First-principles data

formula  space group  case  functional  remark  result
Ba4Sr5Ir  I4/mmm  neutral Sr vacancy (14-fold site), 30-atom cell  r2SCAN  -  mean outward shift of the defect site's first shell of neighbours -1.013 Å; largest shift of a host atom 1.613 Å
cesium manganese bromide  P63/mmc, No. 194  -  HISS  not the ground state  net magnetic moment 1.00 μB/atom